crystal, symmetry, method, elastic tensor component C44 [GPa], Poisson's ratio (Hill), polycrystalline P-wave velocity [km/s], transverse sound velocity v_t of the polycrystalline aggregate [km/s], Θ_D (elastic) [K]
HfVO₄, "P4̄2₁m, #113", SevenNet-l3i5 (machine-learned potential), 75.72, 0.324, 6.723, 3.433, 507.5